Simulation summary

Crystal, Symmetry, Case, Theory, Result, expt.
anatase titanium dioxide, -, -, G0W0+BSE, refractive index at 589 nm including excitonic effects 2.457, "refractive index = 2.55 (anatase, powder)"
AgBGeO4, "I-4, no. 82", -, r²SCAN, volume per atom 12 Å3/atom, -
TaPtCu4, "F-43m, no. 216", -, r2SCAN+rVV10, theoretical band-gap energy 0.0 eV, -
ZnLaSn, P4/nmm, on the lattice of MgLaSn, r²SCAN, basal-plane resistivity due to electron-phonon scattering at 300 K 126.2 uOhm cm; e-ph resistivity at 300 K (I ∥ c) 329.1 uOhm cm; electron-phonon mass enhancement parameter λ 1.352; mean free path of electrons at 300 K 1.503 nm, -
Al6P5As, C222, -, r²SCAN, formation energy from the elements -0.7 eV atom⁻¹, -
MnO, P63mc, on the lattice of CdO, PBEsol+DMFT, maximum dynamically screened moment of a d shell in the paramagnetic state 4.882 μ_B; largest unscreened (instantaneous) d-shell local moment 4.894 μ_B, -
zinc-blende beryllium selenide, -, -, AFQMC, volume per atom 17 Å3/atom, -
Ti2SSe2Te, P3m1, -, r2SCAN+rVV10, lowest zone-centre optic mode frequency (negative when imaginary) 23.06 1/cm, -
ScZr2Ge6, P6/mmm, -, r²SCAN, volume per atom 19 Å3/atom, -
NaAgCdGeO4, "I-4, no. 82", -, HSE06, formation energy from the elements -1.3 eV atom⁻¹, -
half-Heusler NbRhSn, -, [111] axis strained uniaxially by +0.75%, evGW0@r2SCAN, theoretical smallest valence-to-conduction band gap at the same k-point 1.560 eV, -
ScS, P63/mmc, -, r²SCAN, lowest zone-centre optic mode frequency (negative when imaginary) 207.9 1/cm, -
LiHfPtAl, F-43m, -, PBEsol, directionally averaged hole effective mass (harmonic mean) 0.797 m0; G_VRH 85.02 GPa; polycrystalline Young's modulus (Hill) 214.2 GPa; stiffness matrix element C11 219.9 GPa; stiffness matrix element C12 112.9 GPa, -
Cd4SSeTe2, "P3m1, no. 156", -, MACE-MPA-0 (machine-learned potential), volume per atom 33 Å3/atom, -
TiNiIn5, "P4/mmm, no. 123", -, BEEF-vdW, DOS within ~0.2 eV of EF 0.704 states/eV per atom, -
AuIn3P2Se2, P-4m2, -, r²SCAN, formation energy from the elements -0.4 eV atom⁻¹, -